Simulation summary

With r2SCAN+rVV10, we obtain for a gain peak (mostly the C-H stretch of CH bonded to C and Si) in the infrared difference spectrum (after less before, reacting groups only, field normal to the surface, 20 cm-1 line width) of the step C2H2(g) → C2H2* (at the two atoms of one dimer (bare Si and bare Si)) on otherwise H-passivated Si(001)-(2×1) surface (computational cell 2.4 nm² in area) (remark: not checked against measurements; this method's intensities are noisy on Si and Ge, and weak ones by twofold or more; the product may have lower forms) an IR intensity increase ΔI per cell, as one line of the same peak height of 13 km/mol. With r2SCAN+rVV10, we obtain for a gain peak (mostly the O-H stretch of OH bonded to Si) in the infrared difference spectrum (after less before, reacting groups only, field normal to the surface, 20 cm-1 line width) of the step Mo(CO)6 → Mo(CO)5* + CO on α-cristobalite SiO₂(101) surface with 4.9 single silanol groups per nm² (computational cell 1.6 nm² in area) (remark: not checked against measurements; the product may have lower forms) an IR intensity increase ΔI per cell, as one line of the same peak height of 44 km/mol.